{"compound": "3C-SiC", "system": "B–vacancy pair moving on the C sublattice, q=+1", "method": "CCSD(T) embedded in RPA+", "remark": "The region's orbitals weren't clearly set apart from the rest in both structures, so the two regions may not be alike; this method missed its lab check", "E_mig for diffusion in three dimensions [eV]": 5.49}
{"compound": "α-quartz GeO2", "system": "S–vacancy pair moving on the O sublattice, q=+2", "method": "RPA+ on r2SCAN's orbitals", "remark": "this method missed its lab check", "migration barrier along [0 0 1] [eV]": 2.93}
{"compound": "rhombohedral AlLaO3", "system": "La vacancy migration, q=-3", "method": "CCSD(T) embedded in RPA+", "remark": "In 80 sites r2SCAN's value is 5.07 eV, so it may not be converged with the cell's size; r2SCAN's value in the smaller cell, where this and the later corrections are taken, differs from the larger cell's by 0.32 eV; not checked against measurements", "migration energy for a nearest-neighbour jump of 3.79 Å [eV]": 5.18}
{"compound": "anatase TiO2", "system": "diffusion of interstitial N, q=-1", "method": "CCSD(T) embedded in RPA+", "remark": "this method missed its lab check", "migration barrier in the (0 0 1) plane [eV]": 1.98}